Within optB88-vdW//rev-vdW-DF2, CH3O adsorbed on Rh(111) precovered with 1.3 hfac per nm² (1.57 nm² cell, hfac: hexafluoroacetylacetonate) (remark: the same calculation in rev-vdW-DF2 missed its lab check on clean surfaces; the clean surface's cell may differ in width) is found to have a shift in adsorption energy vs. the clean surface (positive if weaker) of -0.21 eV.
CH2CH2OH adsorbed on Ir(111) precovered with 1.9 (EtCp) per nm² (1.61 nm² cell) was studied in RPBE//rev-vdW-DF2 (remark: the same calculation in rev-vdW-DF2 missed its lab check on clean surfaces; the clean surface's cell may differ in width), where its shift in adsorption energy vs. the clean surface (positive if weaker) equals 0.25 eV.